First-principles data

In the lab, La3CuGeS7 (P63) shows a band gap of 2.57 eV (hexagonal, approximate value).
Task: estimate the HSE06 hybrid DFT result for La3CuGeS7 in P63.
Answer: computed smallest direct gap 2.93 eV, ρ 4.73 g/cm³ and decomposition energy ΔE_d (compound minus competing phases) -55 meV/atom

Q: What does r2SCAN+rVV10 give for the (110) face of LaSc2O4 in Cmcm?
A: The surface formation energy is 1.54 J m-2.

Q: What does r2SCAN meta-GGA give for the (011) face of Hf15NbO32 in P1?
A: The surface formation energy is 1.26 J m-2.

Task: estimate the r2SCAN meta-GGA result for LiBa4Sb3O12 in Im-3m.
Answer: bulk modulus K 119 GPa

Task: estimate the r2SCAN meta-GGA result for Zn_i in Ca2Zr3O8 in C2/m.
Answer: binding energy (BE) of one additional Zn atom -3.09 eV, insertion voltage V_ins (one Zn atom added) -1.55 V, V(host + one Zn atom) − V(host) 11.9 Å³ and net cell magnetic moment change ΔM for one added Zn atom 0.00 μB

Q: What does r2SCAN+rVV10 give for Ca2CuO3 in Immm?
A: The elongation of the equilibrium crystal shape is 1.01, the flatness of the equilibrium crystal habit is 1.059, the percentage area of the main crystallographic form in the equilibrium habit is 32 %, the Wulff-averaged surface energy is 1.23 J m-2, the formation energy at a particle size of 5 nm is -2.347 eV/atom and the ECS sphericity is 0.89.

Task: estimate the r2SCAN meta-GGA result for Sr5Sn2Bi in I4/mcm.
Answer: computed energy band gap 0.00 eV

Task: estimate the r2SCAN meta-GGA result for Mn3RuAl4 in Pmma.
Answer: net spin moment 0.00 Bohr magnetons per atom